Simulation summary

Crystal & Case & Functional & Bader charge on a single O atom at 1.6 Å from the defect centre [e] & Bader charge on a single O atom at 1.7 Å from the defect centre [e] & Bader charge on a single O atom at 1.8 Å from the defect centre [e] & Bader charge on a single O atom at 2.1 Å from the defect centre [e] & Bader charge on a single Si atom at 2.9 Å from the defect centre [e] & Bader charge on a single Si atom at 3.1 Å from the defect centre [e] \\
\hline
α-quartz SiO$_2$ & $\mathrm{C_{Si}}$–$\mathrm{Li_{i}}$ complex, q = -1 & r²SCAN & -1.56 & -1.43 & -1.40 & -1.57 & 3.20 & 3.23 \\